thermal ALD of Ir on Ir(111) from Ir(CH2CHCHCH2)Cp, then HI, then H2, doses: 10 Pa for 2 s then 100 Pa for 10 s then 100 Pa for 10 s, with 5 s purges | a mean-field microkinetic model on r2SCAN+rVV10//rev-vdW-DF2 (worse than guessing on published processes) (remark: this model missed its lab check; the model has no sink for the precursor's carbon, so any that stays limits growth; self-limited growth) | net growth per cycle (GPC) of Ir at 300 °C: 1.7 atoms/nm² | net growth per cycle (GPC) of Ir at 400 °C: 1.9 atoms/nm²